Calculated properties

* CdTa on amorphous HfO2: DFT-r2SCAN (remark: a learned potential made the glass; this method failed a lab check: effective work function on HfO₂) effective gate work function φm,eff 3.67 eV
* HfSiO₄ covered by Pt₃Pd: DFT-r2SCAN (remark: a learned potential made the glass; this method failed a lab check: effective work function on HfO₂) effective gate work function φm,eff 5.50 eV
* HfSiO₄ covered by Mg₃Ba: DFT-r2SCAN (remark: a learned potential made the glass; this method failed a lab check: effective work function on HfO₂) effective gate work function φm,eff 3.53 eV
* Pt3Ni on amorphous HfSiO4: DFT-r2SCAN (remark: a learned potential made the glass; this method failed a lab check: effective work function on HfO₂) effective gate work function φm,eff 5.28 eV
* IrPt on amorphous Al2O3: DFT-r2SCAN (remark: a learned potential made the glass; this method failed a lab check: effective work function on HfO₂) effective gate work function φm,eff 5.26 eV
* Al₂O₃ covered by Sc₃Au: DFT-r2SCAN (remark: a learned potential made the glass; this method failed a lab check: effective work function on HfO₂) effective gate work function φm,eff 3.46 eV
* Al₂O₃ covered by CaW: DFT-r2SCAN (remark: a learned potential made the glass; this method failed a lab check: effective work function on HfO₂) effective gate work function φm,eff 3.33 eV
* HfO₂ covered by CoLa: DFT-r2SCAN (remark: a learned potential made the glass; this method failed a lab check: effective work function on HfO₂) effective gate work function φm,eff 3.31 eV
* HfSiO₄ covered by IrOs: DFT-r2SCAN (remark: a learned potential made the glass; this method failed a lab check: effective work function on HfO₂) effective gate work function φm,eff 5.05 eV
* Al₂O₃ covered by Cd: DFT-r2SCAN (remark: a learned potential made the glass; this method failed a lab check: effective work function on HfO₂) effective gate work function φm,eff 3.79 eV
* HfO₂ covered by Rh: DFT-r2SCAN (remark: a learned potential made the glass; this method failed a lab check: effective work function on HfO₂) effective gate work function φm,eff 4.67 eV
* HfO₂ covered by Rh₃Al: DFT-r2SCAN (remark: a learned potential made the glass; this method failed a lab check: effective work function on HfO₂) effective gate work function φm,eff 4.52 eV